DFT results

tetragonal intermetallic Hf₃ZrSn₂ in P-4m2; HSE; density of states within about 0.2 eV of the Fermi level 0.559 states/eV per atom